## Ca₃Mg₂AgTl₆Al₃ (space group F222)
r2SCAN meta-GGA results
average distance from Ag to its 8 nearest neighbors: 2.978 Å

## LiAg₃Bi₄Zr₂O₈Se₄ (space group C222)
r2SCAN meta-GGA results
average distance from Ag to its 8 nearest neighbors: 2.714 Å

## Ca4CuAg3Co2O4S4 (space group C222)
DFT (PBEsol) results
average distance from Ag to its 8 nearest neighbors: 2.668 Å

## Sr₈ZnAg (space group Cmmm)
r2SCAN meta-GGA results
average distance from Ag to its 8 nearest neighbors: 3.412 Å

## Pd4CuAgSn8 (space group C2/m)
DFT (PBEsol) results
average distance from Ag to its 8 nearest neighbors: 2.824 Å
average distance from Cu to its 8 nearest neighbors: 2.751 Å

## Zr₂CuAg₃Si₄ (space group C222)
r2SCAN meta-GGA results
average distance from Ag to its 8 nearest neighbors: 2.634 Å